Calculated properties

Formula, System, Method, "Distance between the slab's top and bottom atomic planes, not counting H [Å]", Smallest separation between two non-hydrogen atoms [Å]
hexagonal-diamond germanium(10-10) surface, "film thickness: 13.9 Å, termination: H", GGA-PBEsol, 11.45, 2.444